Simulation summary

interstitial O near the interfaces of HfO$_{2}$ over SiO$_{2}$ on Si(001), depth 0.8 Å in Si at interface 1 (top (001) Si face against SiO$_{2}$), bonded to 2 Si in charge state 0 and to 2 Si in charge state -2; HISS (remark: one site in one model; one charge is only metastable; the defect moves or rebonds away from this site; not converged with the cell's size; its depth differs with its charge; the same calculation in HSE06 missed its lab check); energy of the 0/-1 charge transition level above the valence-band maximum of silicon 6.01 eV; energy of the -1/-2 charge transition level above the valence-band maximum of silicon -3.52 eV
O vacancy with added 2 H near the interface of SiO2 on Si(001) (model 3), z = 1.8 Å into amorphous SiO$_{2}$, with z = 0 at interface 1; HISS (remark: one site in one model; a metastable level in HSE06; the passivant doesn't stay bonded at the defect; the same calculation in HSE06 missed its lab check); energy of the +2/+1 charge transition level above the valence-band maximum of silicon 0.79 eV
an O vacancy with added 2 H near the interface of Si4O5N2 on Si(001), 4.7 Å into the amorphous Si4O5N2 from interface 1; DFT-HSE06 (remark: one site in one model; a metastable level; the passivant doesn't stay bonded at the defect; this method missed its lab check); energy of the +2/+1 charge transition level above the valence-band maximum of silicon 0.12 eV
H interstitial near the Si$_{3}$N$_{4}$–Si(111) interface, Δz = 4.1 Å into Si from interface 2, 2 Si bonded in the +1 state, 1 Si in the -1 state; TASK (remark: one site in one model; its depth differs with its charge; the same calculation in HSE06 missed its lab check); energy of the 0/-1 charge transition level above the valence-band maximum of silicon 0.84 eV
O vacancy near an interface of the Hf$_{0.5}$Zr$_{0.5}$O$_{2}$/SiO$_{2}$/Si(001) stack, 2.1 Å into the amorphous SiO2 from interface 2, the first interface of SiO2 with Hf0.5Zr0.5O2, at a site bonded to 2 Si; TASK (remark: one site in one model; one charge is only metastable; includes a wider rearrangement of the stack; not converged with the cell's size; the same calculation in HSE06 missed its lab check); energy of the +2/+1 charge transition level above the valence-band maximum of silicon -0.03 eV; energy of the +1/0 charge transition level above the valence-band maximum of silicon -0.54 eV